Calculated properties

At the PBE level, an arsenic atom occupying a selenium lattice site (next to 3 Cd and 3 Sn) in SnCd2Se2Te (P3m1) (1 in 8) shows a density of states within about 0.4 eV of the Fermi level of 0.192 states/eV per atom.
According to revTPSS, a neutral vanadium-on-tantalum antisite defect in VTaO4 (Cmmm) (24-atom cell) has a density of states within about 0.4 eV of the Fermi level of 0.405 states/eV per atom, a spin polarisation near the Fermi level of 99.91 %, a net spin moment of the cell of 8 μB and a largest spin moment on one atom of 1.665 μB.
According to PBE+D3(BJ), a bismuth atom occupying a tellurium lattice site (next to 3 Zr) in HfZrSe2Te2 (P3m1) (25% Bi) has a density of states within about 0.4 eV of the Fermi level of 0.325 states/eV per atom.
At the AM05 level, a sulfur atom occupying a carbon lattice site in Si3C (R-3m) (1 in 8) shows a density of states within about 0.4 eV of the Fermi level of 0.122 states/eV per atom.
At the revTPSS level, a neutral Ti vacancy in NiTi2 (Fm-3m) (24-atom cell) shows a density of states within about 0.4 eV of the Fermi level of 1.507 states/eV per atom.
At the PBEsol level, a neutral native tin interstitial in Ag9In2Sn (P2/m) (24-atom cell) shows a density of states within about 0.4 eV of the Fermi level of 0.278 states/eV per atom.
At the PBE level, a scandium atom occupying a titanium lattice site (14-fold site) in Ti3Ta3Ru4Cu2 (P-3m1) (16.7% Sc) shows a density of states within about 0.4 eV of the Fermi level of 0.593 states/eV per atom.
At the r2SCAN level, a zirconium atom occupying a titanium lattice site in B11 TiAu (P4/nmm) (1 in 16) shows a density of states within about 0.4 eV of the Fermi level of 0.549 states/eV per atom.
At the RPBE level, a boron atom occupying a germanium lattice site (site 9 of 15) in ordered Sn0.0625Ge0.9375 (Cm) (1 in 30) shows a density of states within about 0.4 eV of the Fermi level of 0.098 states/eV per atom.
At the revPBE level, Ti2GeSi3 (P2/c) shows a density of states within about 0.4 eV of the Fermi level of 0.369 states/eV per atom.
According to vdW-DF-cx, a phosphorus atom occupying a germanium lattice site in Si2CGe (Pmc21) (12.5% P) has a density of states within about 0.4 eV of the Fermi level of 0.128 states/eV per atom.
According to PBE+D3(BJ), a zirconium atom occupying a tantalum lattice site in TaSnSe4 (P-3m1) (1 in 4) has a density of states within about 0.4 eV of the Fermi level of 0.286 states/eV per atom.
According to PBE, an ultrathin sheet of TaSnSe2S2 has a density of states within about 0.4 eV of the Fermi level of 0.326 states/eV per atom.
According to PBE, a bismuth atom occupying a selenium lattice site in PtSeTe (P3m1) (1 in 9) (remark: doubtful: the average over energy may be far from the value at the Fermi level itself, and can even change the other way) has a density of states within about 0.4 eV of the Fermi level of 0.329 states/eV per atom.
According to PBEsol, TiVGe2Si2 (F222) has a density of states within about 0.4 eV of the Fermi level of 0.383 states/eV per atom.
At the PBEsol level, an aluminum atom occupying a silicon lattice site (10-fold site) in PtNi3Ge2Si2 (P4mm) (under -1% of biaxial strain in the (001) plane, 25% Al) shows a density of states within about 0.4 eV of the Fermi level of 0.268 states/eV per atom.
According to PBEsol, Ga substituting for Al in Nb4AlC3 (P63/mmc) (16.7% Ga) has a density of states within about 0.4 eV of the Fermi level of 0.290 states/eV per atom.
At the LAK level, an iodine atom occupying a selenium lattice site (next to 3 W) in TaWS2Se2 (P3m1) (1 in 8) (remark: doubtful: the average over energy may be far from the value at the Fermi level itself, and can even change the other way) shows a density of states within about 0.4 eV of the Fermi level of 0.337 states/eV per atom.
At the WC level, Pt2B (P63/mmc) shows a density of states within about 0.4 eV of the Fermi level of 0.516 states/eV per atom.
According to WC, Cu3HfSb2 (P4mm) has a density of states within about 0.4 eV of the Fermi level of 0.369 states/eV per atom.
At the PBEsol level, P substituting for N (next to 2 Hf and 4 Ti) in HfTiN2 (P4/mmm) (6.25% P) shows a density of states within about 0.4 eV of the Fermi level of 0.392 states/eV per atom.
According to r2SCAN, ThZn4 (I4/mmm) (under -1.5% of biaxial strain in the (001) plane) has a density of states within about 0.4 eV of the Fermi level of 0.546 states/eV per atom.
According to WC, Ta3Sn (Pm-3n) (remark: doubtful) has a density of states within about 0.4 eV of the Fermi level of 0.922 states/eV per atom.
At the LDA level, ZrP2 (Pnma) shows a density of states within about 0.4 eV of the Fermi level of 0.185 states/eV per atom.